DFT results

crystal & symmetry & theory & result \\
\hline
Ba3CeScS6 & R-3c & r²SCAN+rVV10 & number of 3p electrons per sulfur atom in filled states 5.1; DOS-weighted average of E − E$_{VBM}$ over occupied S 3p states -3.08 eV \\
Ti6InSb2 & P-62m & r2SCAN & number of 5s electrons per antimony atom in filled states 1.5; centre of gravity of the occupied Sb 5s states with respect to the Fermi energy -10.44 eV; number of 5p electrons per antimony atom in filled states 3.8; centre of gravity of the occupied Sb 5p states with respect to the Fermi energy -3.80 eV \\
AmAsO$_{4}$ & I4$_{1}$/a, tetragonal & r2SCAN & number of 6d electrons per americium atom in filled states 1.1; DOS-weighted average of E − E$_{VBM}$ over occupied Am 6d states -4.74 eV; number of 5f electrons per americium atom in filled states 6.2; DOS-weighted average of E − E$_{VBM}$ over occupied Am 5f states -0.43 eV; number of 4s electrons per arsenic atom in filled states 0.6; DOS-weighted average of E − E$_{VBM}$ over occupied As 4s states -9.84 eV \\
K$_{2}$InBiO & P2$_{1}$/m, monoclinic & r²SCAN+rVV10 & number of 6s electrons per bismuth atom in filled states 1.7; DOS-weighted average of E − E$_{VBM}$ over occupied Bi 6s states -10.50 eV; number of 6p electrons per bismuth atom in filled states 3.8; DOS-weighted average of E − E$_{VBM}$ over occupied Bi 6p states -1.82 eV; number of 2p electrons per oxygen atom in filled states 5.2; DOS-weighted average of E − E$_{VBM}$ over occupied O 2p states -2.48 eV \\
YCo$_{2}$B$_{6}$ & Immm, orthorhombic & r2SCAN & number of 4d electrons per yttrium atom in filled states 2.0; centre of gravity of the occupied Y 4d states with respect to the Fermi energy -4.51 eV; number of 3d electrons per cobalt atom in filled states 7.8; centre of gravity of the occupied Co 3d states with respect to the Fermi energy -2.72 eV; number of 2p electrons per boron atom in filled states 2.6; centre of gravity of the occupied B 2p states with respect to the Fermi energy -5.50 eV \\
BaRh$_{2}$Sn$_{2}$ & Fddd, orthorhombic & r2SCAN & number of 5p electrons per barium atom in filled states 6.0; centre of gravity of the occupied Ba 5p states with respect to the Fermi energy -13.82 eV; number of 4d electrons per rhodium atom in filled states 8.6; centre of gravity of the occupied Rh 4d states with respect to the Fermi energy -2.44 eV; number of 5s electrons per tin atom in filled states 1.5; centre of gravity of the occupied Sn 5s states with respect to the Fermi energy -7.79 eV \\
Ti$_{3}$Ni$_{3}$PdAs$_{4}$ & Pm, monoclinic & r2SCAN & number of 4s electrons per arsenic atom in filled states 1.6; centre of gravity of the occupied As 4s states with respect to the Fermi energy -12.30 eV; number of 4p electrons per arsenic atom in filled states 3.9; centre of gravity of the occupied As 4p states with respect to the Fermi energy -4.45 eV \\
LuAuIn & P-62m, hexagonal & r2SCAN & number of 5d electrons per lutetium atom in filled states 2.2; centre of gravity of the occupied Lu 5d states with respect to the Fermi energy -2.84 eV; number of 4f electrons per lutetium atom in filled states 14; centre of gravity of the occupied Lu 4f states with respect to the Fermi energy -5.53 eV; number of 5d electrons per gold atom in filled states 9.5; centre of gravity of the occupied Au 5d states with respect to the Fermi energy -5.42 eV \\